- Na/InAs(001) stack: r²SCAN interfacial energy γ -0.74 J m⁻²
- Ti₅Si₃/Si(110) stack, with S segregation: r²SCAN interfacial energy γ 0.27 J m⁻²